| formula | symmetry | theory | remark | total magnetic moment per atom [μ_B/atom] |
|---|---|---|---|---|
| GeAs2Te4 | R-3m | HSE06+D3 | - | 0.00 |
| YTh₂H₆ | P3̄m1, #164 | PBEsol | - | 0.00 |
| NaSc₃S₄ | R3̄m, #166 | r²SCAN+rVV10 | - | 0.00 |
| Na₂BiInSe₄ | P2/c, #13 | r2SCAN | - | 0.00 |
| CoSbTe | P21/c | r2SCAN | - | 0.00 |
| TmBiO3 | R3c | HSE06 | 4f moments left out | 0.00 |
| Ti₂₃MoN₂₅Br₁₂F₁₁ | Pmm2, #25 | r²SCAN+rVV10 | - | 0.00 |
| K₂YHf₂O₂N₃ | R3̄m, #166 | r2SCAN | - | 0.00 |
| Cs2Rb8Cr11Te16 | P1 | r2SCAN | - | 0.11 |
| Pt₃Cu₂Al₂ | I4/mmm, #139 | PBEsol | - | 0.00 |
| Li3SbSe3 | Pna21 | r²SCAN+rVV10 | - | 0.00 |
| Ti2O3 | Pbca | r²SCAN+U | the magnetic order is undecided | 0.00 |